Simulation summary

| Crystal | Space group | System | measured | Theory | Remark | Result |
|---|---|---|---|---|---|---|
| NbVO4F2 | P2_1, monoclinic | - | - | r2SCAN | - | volume 13.9 Å³ per atom |
| K2NiF4-type C2S | - | N on the O site (N(O)) | - | r2SCAN, against HSE06's band edges | - | donor energy level below the bottom of the conduction band 4.95 eV; dopant acceptor level above the valence band maximum 2.30 eV; depth of the deepest CTL from the closest band edge 2.30 eV |
| −0.4%-strained heterostructure on GaN with the barrier sequence (AlN)_9(InN)_1, a top contact of NbN and In incorporated in channel plane 5 | - | - | - | Our DFT code (LDA) | planes in order from the GaN | sheet carrier concentration 19.4 10¹²/cm²; ⟨Φ_B⟩ 2.08 eV; buckling height of the least buckled nitride plane 0.55 angstrom; depth of the electron gas 9.60 angstrom; subband splitting energy 0.880 eV |
| SiF2I2 model | - | - | - | Our DFT code (PBE-D3) | - | U_latt 55.1 kJ/mol; molar specific volume 89.0 cm³/mol; density ρ 3.59 g/cc |
| Ce2ReN3 | Immm, orthorhombic | - | - | r2SCAN+rVV10 | - | density ρ 10.10 g/cc; energy relative to competing phases -43 meV/atom; atomisation energy per atom 6.56 eV/atom; total density of states (TDOS) at E_F 0.55 per eV per atom |
| YCuS2 | Pnma | - | - | r2SCAN+rVV10 | - | density ρ 4.39 g/cc; energy relative to competing phases 19 meV/atom; atomisation energy per atom 5.27 eV/atom |
| ZnThTeO6 | P312, trigonal | - | - | r2SCAN+rVV10 | - | total magnetic moment per atom 0.00 μB/atom |
| r-boron monosulfide | - | - | - | r2SCAN+rVV10 | - | volume 13.7 Å³ per atom |
| Cu–0.15 at.% Zr alloy (120 nm grain size, Σ5(310) GBs) | - | - | - | PBE activation and segregation energies in a Korhonen-type stress, solute and void model | - | log₁₀(τ/h) 6.39 |
| full-Heusler Ni2TiSn | - | - | density 8.35 g/cm³ (AlCu2Mn type, powder, X-ray density) | r2SCAN | - | density ρ 8.45 g/cc; energy relative to competing phases 55 meV/atom; atomisation energy per atom 4.74 eV/atom; total density of states (TDOS) at E_F 0.58 per eV per atom |
| Pd6As2P | C2/m, monoclinic | - | - | r2SCAN | - | volume 15.8 Å³ per atom |
| NbCu4Al8 | I4/mmm | - | - | r2SCAN | - | density ρ 5.09 g/cc; energy relative to competing phases 120 meV/atom; atomisation energy per atom 4.09 eV/atom; total density of states (TDOS) at E_F 0.36 per eV per atom |
| (Ga, Sn)-codoped Ge (N_Ga = 10^19.8 cm⁻³, N_Sn = 10^20.7 cm⁻³, T_growth = 900 °C) | - | - | - | VASP (PBEsol with hybrid band edges) | - | log10 of the hole concentration in cm⁻³ 19.80; log10 of the number of compensating elementary charges per cm³ 12.51; decimal logarithm of the solubility in atoms per cubic centimetre 20.67; chemical-potential supersaturation -0.220 eV |
| KZnP | P-6m2, hexagonal | - | - | r2SCAN | - | ΔH_f -0.58 eV/atom |
| layered LiRhO2 | - | - | - | HSE06 | - | calculated E_gap 3.38 eV |
| α-boron | R-3m, rhombohedral | H interstitial defect (H(i)) | - | r2SCAN, against HSE06's band edges | - | depth of the deepest CTL from the closest band edge 0.78 eV; donor energy level below the bottom of the conduction band 0.78 eV; interstitial hydrogen acceptor energy E_A − E_V 1.32 eV |
| YPdPo | F-43m, cubic | - | - | r2SCAN+rVV10 | - | volume 25.7 Å³ per atom |
| SmPt2B2C | I4/mmm, tetragonal | - | - | r2SCAN | - | volume 13.1 Å³ per atom |
| indium(III) fluoride | R-3c, rhombohedral | - | - | r2SCAN+rVV10 | - | maximum eigenvalue of the hole effective-mass tensor 7.78 m₀; energy separation to the next band at the valence band maximum 0.06 eV; smallest splitting between the lowest and next conduction bands near the conduction band minimum 5.00 eV; minimum splitting between the top two valence bands near the VBM 0.00 eV |
| DyRe2SiC | Cmcm, orthorhombic | - | - | r2SCAN | 4f moments left out | total magnetic moment per atom 0.00 μB/atom |
| CsCl-type thallous iodide | Pm-3m, cubic | Te on the I site (Te(I)) | - | r2SCAN+rVV10, against HSE06's band edges | - | donor energy level below the bottom of the conduction band 1.38 eV; dopant acceptor level above the valence band maximum 0.83 eV; depth of the deepest CTL from the closest band edge 0.83 eV |
| PdCuZn2 | Pmmn, orthorhombic | (001) face | - | RPBE | - | E_ads(O) from RPBE 0.69 eV; RPBE-calculated adsorption energy E_ads for CO -0.38 eV; ΔE_O* − ΔE_CO* from RPBE 1.07 eV |
| CdTe grown at 1000 °C (anion share 0.2) with Na at a doping level of 10^17.75 cm⁻³ | - | - | - | VASP (PBEsol) | - | log10 of the hole concentration in cm⁻³ 14.21; log10 of the number of compensating elementary charges per cm³ 17.69; decimal logarithm of the solubility in atoms per cubic centimetre 20.75; chemical-potential supersaturation -0.683 eV |
| SnSe, doped with 10^16.3 cm⁻³ Na, grown at 300 °C with anion share 1 | - | - | - | VASP (PBEsol with hybrid band edges) | in holes, at the solubility limit | common logarithm of the doping limit per cubic centimetre 19.42 |